Calculations on SiMe3(NH2) adsorbed on bare Cu(111) (non-dissociative adsorption, θ = 1.14 nm⁻²) with vdW-DF2 yield a length of the shortest adsorbate-to-surface N-Cu bond of 2.31 Å.